DFT results

monoclinic Ge<sub>2</sub>SiN<sub>4</sub> (Cc, No. 9) by DFT-PBEsol -> bulk modulus 216 GPa
tetragonal CoPdSi<sub>4</sub> (I4<sub>1</sub>/amd, No. 141) by MACE-MPA-0 (machine-learned potential) -> bulk modulus 156 GPa